Crystal, Theory, Remark, Result
the gas-phase dissociation TaF5(NMe3)⁻ → TaF5⁻ + NMe3, ωB97M-V//ωB97X-D3(BJ), not checked against measurements, energy change on dissociation at 0 K 0.80 eV
gas-phase dissociative electron attachment e⁻ + TaCl2(OEt) → TaCl2⁻ + OEt, CCSD(T)//ωB97X-D3(BJ), not checked against measurements; a ground state's spin is unsure; a structure keeps a stray imaginary mode, thermochemical threshold at 0 K 3.59 eV